DFT results

- niobium monocarbide in No. 225, Pt diffusion via vacancies, on Nb's site, paired with a vacancy of Nb: r2SCAN (remark: this method missed its lab check) E_a for diffusion at constant c_v 3.56 eV